Calculations on gaseous Zn(OH)(dmap) (name: (1-dimethylamino-2-propoxo)(hydroxo)zinc) with G0W0@ωB97X-D3(BJ)//ωB97X-D3(BJ) (remark: not checked against measurements) yield a negative of the energy of occupied level 26 relative to vacuum, counted from the highest, degenerate levels grouped of 29.0 eV, a negative of the energy of occupied level 27 relative to vacuum, counted from the highest, degenerate levels grouped of 29.0 eV and a negative of the energy of occupied level 28 relative to vacuum, counted from the highest, degenerate levels grouped of 29.8 eV.